1. moly disilicide (MoSi2) (I4/mmm, tetragonal), argon displaced off-center from the molybdenum lattice site: GGA-PBEsol (remark: not checked against measurements; may not be converged with the cell's size) formation energy above that of the most favorable Ar site, at the Mo-rich extreme where the formation energy of a native defect falls to zero 6.38 eV, formation energy above that of the most favorable Ar site, at the Si-rich extreme where the formation energy of a native defect falls to zero 0.00 eV, E_f − E_f,min for Ar sites at mid-range chemical potentials 2.06 eV